Simulation summary

In1 N4 Ta1 Zn2 (I-42m) was studied in r²SCAN+rVV10, where its calculated electronic band gap equals 2.07 eV.